- ZrLi2KCsSe4 (space group P2, monoclinic), uniaxial strain ε = -2% along [100]: r²SCAN theoretical energy band gap 2.83 eV
- RbCaSb (space group P4/nmm): PBEsol+D3 theoretical energy band gap 1.65 eV
- YPd3Al2 (space group P6/mmm): HSE06 theoretical energy band gap 0.00 eV
- HfNbSn (space group I4/mmm): HSE06 theoretical energy band gap 0.00 eV
- TiCoGe (space group P-62m), -3.6% uniaxial strain along [11-20]: r²SCAN+rVV10 theoretical energy band gap 0.00 eV
- MoSi2-type Au2Al (space group I4/mmm), +0.5% biaxial strain in the (001) plane: HSE12 theoretical energy band gap 0.00 eV; vs experiment: unstrained Au2Al (phase not stated): band gap 0 eV (metallic, no gap)
- ZnSrBaP2 (space group Cmc21, orthorhombic): B1WC theoretical energy band gap 1.41 eV
- ZnIrBa2N (space group P4/mmm, tetragonal), uniaxial strain ε = +1% along [110]: HSE06 theoretical energy band gap 0.00 eV
- SnZnAg2S2Se2 (space group Fmm2, orthorhombic): HSE12 theoretical energy band gap 1.22 eV
- KGeAs (space group R3m, rhombohedral): HSE06 theoretical energy band gap 1.02 eV
- ZnSr2O2ClBr (space group I4mm, tetragonal): LDA theoretical energy band gap 1.54 eV
- IrSbP (space group P21/c, monoclinic), biaxially strained by -1.5% in the (001) plane: GGA-PBEsol theoretical energy band gap 0.96 eV